First-principles data

Q: What does r2SCAN give for Na3MnNp2N6 in C2/m?
A: The hole mass mh at 2 degrees from [101] is 5.8 mₑ and the m*h (∥ [10−1]) is 9.4 mₑ.

Task: estimate the r2SCAN result for Ag5 Al1 F8 in I-4, tetragonal.
Answer: energy separation ΔE to the next valence band 0.32 eV

Task: estimate the r2SCAN result for As2 Gd1 O2 Pr1 Zn2 in P4mm, tetragonal.
Answer: mh* (ab plane) 0.31 mₑ and m*h,∥c 2.0 mₑ

Task: estimate the r2SCAN result for Ga1 La4 Ni1 in P2_1/m, monoclinic.
Answer: ρλ along the worst axis 52.8 ×10⁻¹⁶ Ω m²

Task: estimate the r2SCAN result for C1 Sc3 Se2 in C2/m, monoclinic.
Answer: ε2^inter(0.5 eV) 3.4, ε2^inter(0.75 eV) 1.1, ε2^inter(1 eV) 0.81, ε2^inter(1.25 eV) 1.3, ε2^inter(1.5 eV) 2.0 and ε2^inter(2 eV) 2.8

Task: estimate the r2SCAN result for Nb6VAl in Pm-3 (remark: metallic, and in good metals electrons carry most of the heat).
Answer: electronic thermal conductivity κe at room temperature estimated using the Wiedemann-Franz law 8.7 W/(m·K), Pugh's ductility index (B/G) 2.52, P-wave velocity VP 5.81 km/s, shear wave velocity 2.96 km/s, mean sound velocity vm 3.32 km/s, TD 382 K and κph,min 0.97 W/(m·K)

Task: estimate the r²SCAN+U+rVV10 result for C2 Fe1 O6 Tl2 in C2/m, monoclinic.
Answer: m*h,b 2.2 mₑ, hole mass mh at 6 degrees from [10−1] 7.4 mₑ and hole mass mh at 21 degrees from [101] 21 mₑ

Task: estimate the r2SCAN result for Ag3 Ca3 P2 Si1 in P-62m, hexagonal.
Answer: nearest-neighbour Ag–Si distance 2.69 Å, nearest-neighbour Ag–P distance 2.75 Å and nearest-neighbour Ca–P distance 2.95 Å

Task: estimate the r²SCAN+rVV10 result for RbCmTe4 in P4/nbm, tetragonal.
Answer: splitting between the top valence band and the next same-spin band 0.56 eV

Task: estimate the r²SCAN+rVV10 result for Ba1 S5 Sn2 in Pccn, orthorhombic.
Answer: me* along b 0.34 mₑ, conduction-band effective mass along a 0.40 mₑ and electron effective mass along c 1.2 mₑ

Task: estimate the r2SCAN result for Sr2Pt4AgAs3 in P-4m2.
Answer: DOS at EF with SOC 0.41 per eV per atom

Q: What does r2SCAN give for Pd1 S6 Ti3 in P-31c, trigonal?
A: The Vzz at the S nucleus is 4.83 ×10²¹ V/m², the electric field gradient asymmetry η at the sulfur nucleus is 0.12, the modulus of the sulfur nuclear quadrupole coupling e²Qq/h is 8.11 MHz and the highest ν_NQR(S) is 4.06 MHz.

Task: estimate the r2SCAN result for Pt2 Sb1 in Cmc2_1, orthorhombic.
Answer: elastic constant C44 42.7 GPa, elastic constant C55 50.0 GPa and elastic constant C66 93.4 GPa

Q: What does r²SCAN+U give for Mn1 O4 Sn1 in Cmmm, orthorhombic?
A: The electron density-of-states effective mass is 0.56 mₑ, the effective density of states for electrons at room temperature is 1e+19 per cm³, the energy separation to the next conduction band of the same spin is 1.40 eV, the effective hole mass is 1.8 mₑ, the mh* (DOS) is 1.7 mₑ and the effective density of states at the valence band edge at room temperature is 5.5e+19 per cm³.

Q: What does r2SCAN give for Pt5 Zr3 in P4/mmm, tetragonal?
A: The calculated energy gap is 0.00 eV.

Task: estimate the r²SCAN+U+rVV10 result for Br6 Cu1 Hg1 Tl2 in C2/m, monoclinic.
Answer: nearest-neighbour Cu–Br distance 2.43 Å, nearest-neighbour Hg–Br distance 2.48 Å and nearest-neighbour Tl–Br distance 3.27 Å